Calculated properties

Sn6SSe5 (P2/m, #10) was studied in SevenNet-l3i5 (machine-learned potential), where its bulk modulus B equals 50 GPa.